Computed values

[HSE06] La3RuZn2 (P4/mmm): formation energy = -0.28 eV per atom